Calculated properties

| formula | space group | functional | avg. NN distance at the Si site (4 neighbors) [Å] |
|---|---|---|---|
| high-temperature clinoenstatite (magnesium metasilicate) | - | PBE | 1.665 |
| Si$_{5}$Ge$_{7}$ | Cm | PBEsol | 2.385 |
| Ag$_{2}$SiTe$_{3}$ | Cc | PBEsol | 2.561 |
| HfY$_{2}$SiO$_{7}$ | Cm | PBEsol | 1.666 |